Calculated properties

According to r2SCAN + dilute-defect thermodynamics, Re2Al (space group I4/mmm) (0.2 at.% excess Re) (remark: this method missed its lab check on diffusion in compounds) has an Ea = E_f + Em for diffusion along [001] mediated by Re antisite-vacancy pairs at 300 °C, effective value of 6.51 eV.